DFT results

Co2P2O7 in P2_1/c
functional: HISS
remark: not the ground state
theoretical bandgap: 6.3 eV